DFT results

crystal & symmetry & case & theory & density of states within about 0.2 eV of the Fermi level [states/eV per atom] \\
\hline
TiFe & Pm-3m & (110) surface, 4.1 Å film & DFT (PBEsol) & 1.389 \\